Computed values

Calculations on gaseous HfCpBr⁻ (doublet, anion of: bromo(cyclopentadienyl)hafnium) with ωB97X-D3(BJ) yield a charge on the Hf atom from Hirshfeld population analysis (HPA) of -0.09 e, a net Hirshfeld charge on the C₅H₅ ligand of -0.52 e, a charge on the Br atom from Hirshfeld population analysis (HPA) of -0.40 e, a Hirshfeld spin density on Hf of 0.79, a total Hirshfeld spin population of the C5H5 fragment of 0.21 and a Hirshfeld spin density on Br of 0.00.